First-principles data

* Co2NiSi5Ti in P3m1, No. 156, niobium substitutional on titanium, 1/4 substitution: rev-vdW-DF2 DOS near EF (about ±0.4 eV) 0.401 states/eV per atom
* L12 Ni3Sn in Pm-3m, No. 221, yttrium substitutional on tin, 1/8 substitution: HSE12 DOS near EF (about ±0.4 eV) 0.333 states/eV per atom
* MnO8SnSr4 in P4/mmm, No. 123, selenium substitutional on oxygen (next to 1 Sn), 1/16 substitution: r2SCAN (remark: not the ground state) DOS near EF (about ±0.4 eV) 0.243 states/eV per atom, spin polarisation of the electronic states near the Fermi level 25.25 %, total spin moment per cell 6.012 μB, highest spin magnetic moment among all atomic sites 2.617 μB
* Ca5InSi2 in Fmmm, neutral Ca-on-In antisite, 32-atom cell: HSE06 DOS near EF (about ±0.4 eV) 0.371 states/eV per atom
* Al5S8 in F-43m, No. 216: PBEsol DOS near EF (about ±0.4 eV) 0.402 states/eV per atom
* GeILa in P-3m1, No. 164, neutral interstitial oxygen atom, cell size N_atoms = 24: HSE06+D3(BJ) DOS near EF (about ±0.4 eV) 0.188 states/eV per atom
* TeV2 in P4/nmm, No. 129, nitrogen substitutional on tellurium, 1/8 substitution: rVV10 DOS near EF (about ±0.4 eV) 0.852 states/eV per atom
* HfNbCuSi2 in C2/m: LDA DOS near EF (about ±0.4 eV) 0.293 states/eV per atom